With TASK, we obtain for interstitial O near the interface of SiO2 on 4H-SiC(1-100) (0.0 Å into the 4H-SiC from interface 2, bonded to 1 C + 1 Si at charge +1, bonded to 2 Si at charge -2) (remark: one site in one model; its rebonding leaves an atom further out short of a bond; the defect moves or rebonds away from this site; its depth differs with its charge; the same calculation in HSE06 missed its lab check) an effective correlation energy U (charge -1) of 1.17 eV.